First-principles data

We ran BEEF-vdW on MgHfIrRh (F-43m) and found that its elastic stiffness c44 is 86.85 GPa, its free-carrier plasma energy averaged over all directions is 2.529 eV, its ρ_0λ averaged over transport directions is 36.85 10⁻¹⁶ Ω m², its Poisson's ratio (Voigt–Reuss–Hill average) is 0.315, its longitudinal acoustic velocity (polycrystalline average) is 4.536 km s⁻¹ and its v_t (polycrystal) is 2.356 km s⁻¹.

We ran DFT (PBEsol) on Ba₃Sc₂ZrO₉ (P-3m1, no. 164) (+3% biaxial strain in the (11-20) plane) (remark: without LO-TO splitting) and found that its highest phonon wavenumber at q = 0 (without LO–TO splitting) is 678 cm^-1.

When Sn3GeO8 (P-4m2) (at 10 GPa) is calculated with DFT-LDA, the orientationally averaged electronic relative permittivity ε_r,∞ is 3.796, the orientationally averaged refractive index in the long-wavelength limit is 1.948 and the refractive index difference n_e − n_o is 0.015.

We ran DFT (PBEsol) on FeCo3B2 (Fmm2) and found that its formation energy per atom is -0.32 eV atom⁻¹.

When Ti₆PdPb (Pm-3, no. 200) is calculated with r2SCAN meta-GGA (remark: doubtful: the average over energy may be far from the value at the Fermi level itself, and can even change the other way), the average DOS within approximately ±0.2 eV of the Fermi level is 0.942 states/eV per atom.

We ran HSE06 hybrid DFT on SrYNO (P4/mmm, no. 123) and found that its density ρ is 5.433 g/cm^3, its mean nearest-neighbour distance is 2.479 Å, its a is 3.505 Å, its cell length c is 5.137 Å and its Sr-site bond length averaged over the 6 nearest neighbours is 2.509 Å.

When SrCa3Cu2 (P4mm) is calculated with DFT (PBEsol), the in-plane ρ_0 × λ (⊥ c) is 14.40 10⁻¹⁶ Ω m², the ρ_0λ along c is 15.24 10⁻¹⁶ Ω m², the Poisson's ratio (Voigt–Reuss–Hill average) is 0.257, the longitudinal acoustic velocity (polycrystalline average) is 3.848 km s⁻¹, the v_t (polycrystal) is 2.200 km s⁻¹ and the Debye temperature Θ_D from the average sound velocity is 238.0 K.

When In₂GaP₃ (I-4m2, no. 119) (at 8 GPa) is calculated with DFT-LDA, the V/N is 21.2 A^3/atom.